Calculated properties

| formula | space group | case | functional | remark | result | lab value |
|---|---|---|---|---|---|---|
| WAg3 intermetallic | Pmmm, orthorhombic | - | HSE06 | - | electronic density of states near the Fermi level (within about 0.2 eV) 0.349 states/eV per atom; average Fermi velocity 6.150 10⁵ m/s; VRH shear modulus G 45.14 GPa; isotropic Young's modulus in the Voigt–Reuss–Hill (VRH) scheme 121.8 GPa; ν_H 0.348; aggregate compressional wave velocity V_P 3.951 km/s | - |
| NaGeSb | P63mc, hexagonal | - | PBEsol | - | VRH shear modulus G 17.19 GPa; isotropic Young's modulus in the Voigt–Reuss–Hill (VRH) scheme 43.24 GPa; c11 68.42 GPa; c12 18.53 GPa; c13 17.29 GPa; c33 36.34 GPa | - |
| Cs2SCl6 | Fm-3m, cubic | - | PET-OMAD-S (machine-learned potential) | - | aggregate compressional wave velocity V_P 2.872 km/s; transverse wave speed c_T in a polycrystalline solid 1.824 km/s; Debye temperature (elastic) 193.9 K | - |
| Nb3Al2 intermetallic | P4/mbm, tetragonal | - | AM05 | - | electronic density of states near the Fermi level (within about 0.2 eV) 0.398 states/eV per atom | - |
| Hg3SeTe2 | P63mc, hexagonal | - | r²SCAN | - | computed bandgap 0.00 eV | - |
| MoCrB2 | Amm2 | - | WC | - | computed bandgap 0.00 eV | - |
| SrCuPtGe2 | I-4m2 | - | r²SCAN+SOC | - | average volume per atom 19.3 Å³/atom | - |
| WPt3 intermetallic | P4/mmm, tetragonal | - | HSE06 | - | average volume per atom 15.2 Å³/atom | - |
| Al6PAs5 | P-4m2, tetragonal | at 3 GPa | GW (G0W0 from r²SCAN) | - | computed bandgap 2.12 eV | - |
| titanium aluminum silicide TiAl2Si | Cmcm, orthorhombic | - | HSE06 | - | computed bandgap 0.00 eV | - |
| Ti2Ir intermetallic | I4/mmm, tetragonal | - | rev-vdW-DF2 | without LO-TO splitting | top zone-centre optical mode 354 cm^-1 | - |
| SrRh2B2N | I4/mmm, tetragonal | - | optPBE-vdW | without LO-TO splitting | top zone-centre optical mode 1150 cm^-1 | - |
| MgPb3O4 | P-43m | - | SCAN | doubtful: it includes the strain energy of another functional's geometry | ΔH_f -1.41 eV per atom | - |
| dinickel boride | C2/m, monoclinic | - | HSE06 | - | electronic density of states near the Fermi level (within about 0.2 eV) 0.304 states/eV per atom | - |
| anatase (titanium dioxide) | - | +1.5% uniaxial strain along [110] | DD-RSH-CAM | - | computed smallest valence-to-conduction band gap at the same k-point 4.800 eV | unstrained TiO2 (anatase, I41/amd): smallest direct gap 3.5 eV |
| Ba2Sr2Zn intermetallic | P4/mmm, tetragonal | - | AM05 | - | average volume per atom 46.2 Å³/atom | - |
| titanium tin tantalum sulfide TiSnTaS6 | P3m1, trigonal | - | HSE06+D3(BJ) | - | computed bandgap 0.00 eV | - |
| Cu2Zn3 | R-3m | - | PET-MAD-S 1.6 (machine-learned potential) | - | VRH shear modulus G 33.47 GPa; isotropic Young's modulus in the Voigt–Reuss–Hill (VRH) scheme 91.19 GPa; c11 206.1 GPa; c12 79.14 GPa; c13 48.36 GPa; c33 230.8 GPa | - |
| Pt5Se6Te4 | P3m1, trigonal | at 1.5 GPa | HSE06+D3(BJ) | - | electronic density of states near the Fermi level (within about 0.4 eV) 0.240 states/eV per atom | - |
| YHfZn4 intermetallic | P4/mmm, tetragonal | - | PET-OMAD-S (machine-learned potential) | - | incompressibility 85 GPa | - |
| strontium aluminum telluride SrAl2Te4 | P4/nbm, tetragonal | -1% biaxial strain in the (110) plane | r²SCAN | - | static dielectric constant 10.3 | - |
| CaInAlCl4F2 | C2 | - | HSE06 | - | computed bandgap 5.38 eV | - |
| rubidium sodium bromide RbNaBr2 | P4/nmm, tetragonal | - | r²SCAN | - | average volume per atom 36.6 Å³/atom | - |
| lanthanum cobalt aluminum germanide LaCoAl4Ge2 | R-3m, rhombohedral | - | PBEsol | - | average volume per atom 19.1 Å³/atom | - |
| iron cobalt germanide Fe2CoGe | C2/m, monoclinic | - | HSE06 | - | electronic density of states near the Fermi level (within about 0.4 eV) 0.286 states/eV per atom; spin polarization around the Fermi energy -11.20 %; max. atomic spin moment m_s 3.191 μ_B | - |
| 8H-silicon carbide | - | +1.5% uniaxial strain along [0001] | r²SCAN | - | cell length a 3.075 Å; lattice constant c 20.43 Å; ρ 3.184 g/cm³; average nearest-neighbor distance ⟨d_NN⟩ 1.888 Å; d_min(C–first shell) 1.888 Å; d_max from C to its first coordination shell 1.915 Å | unstrained SiC (4-layer polytype, P63mc): density 3.2 g/cm³ (ceramic, sintered, mixed 4H/6H, powder with 1.69 wt% O); unstrained SiC (8H, P63mc): a = 3.078, c = 20.108 Å |
| zinc silver indium telluride Zn2AgInTe4 | I-42m, tetragonal | - | r²SCAN+D4 | - | ΔH_f -0.44 eV per atom | - |
| SrCaAu2 intermetallic | Amm2, orthorhombic | - | SCAN | - | computed bandgap 0.00 eV | - |
| HfTeH2 | R3m | - | HSE06 | - | computed bandgap 0.79 eV | - |
| lead tin telluride Pb5SnTe6 | P-3m1, trigonal | - | PET-MAD-S 1.6 (machine-learned potential) | - | incompressibility 38 GPa | - |
| Zr3O2S | P63/mmc | - | MACE-MPA-0 (machine-learned potential) | - | c44 71.09 GPa; ν_H 0.365; aggregate compressional wave velocity V_P 6.674 km/s; transverse wave speed c_T in a polycrystalline solid 3.076 km/s; Debye temperature (elastic) 421.2 K | - |
| FePtNi10 | C2/m | - | EAM (force field) | - | average volume per atom 11.0 Å³/atom | - |